First-principles data

| Crystal | Space group | Case | Functional | Remark | Result |
|---|---|---|---|---|---|
| monoclinic In3BSbPAs2 | Cm | - | PET-MAD-S 1.6 (machine-learned potential) | - | minimum optical phonon frequency ω_min at the Γ point (imaginary modes negative) 38.14 cm^-1 |
| trigonal WVS2Se2 | P3m1 | - | rVV10 | - | bulk elastic modulus 52 GPa |
| Fe7Al2 | P-3m1 | +1.2% biaxial strain in the (0001) plane | PBEsol+DMFT | - | largest long-lived d-shell local moment in the paramagnetic state 2.330 μB; instantaneous d-shell moment (maximum over sites) 2.620 μB |
| tetragonal YCuP2 | I-4m2 | - | DFT-HSE06 | - | D(E) averaged from about 0.2 eV below to about 0.2 eV above EF 0.167 states/eV per atom |
| tetragonal PbGaAlO4 | P4/nbm | - | revTPSS | doubtful: it includes the strain energy of another functional's geometry | ΔEf -1.88 eV/atom |
| tetragonal InGe2NbO8 | I-4m2 | - | DFT-PBEsol | - | ΔEf -1.93 eV/atom |
| chalcopyrite CuBSe2 | - | - | DFT-HSE06 | - | theoretical bandgap 2.41 eV |
| HfZr2SnO8 | P-42m | - | RS-DDH | - | theoretical bandgap 5.94 eV |